{"formula": "InAlTe₂S", "sg": "Cm", "xc": "PBEsol+D3", "remark": "doubtful: it includes the strain energy of another functional's geometry", "excess enthalpy over a mechanical mixture of Cmc21 InAlS₃ and Cmc21 InAlTe₃ [meV/atom]": 50.53}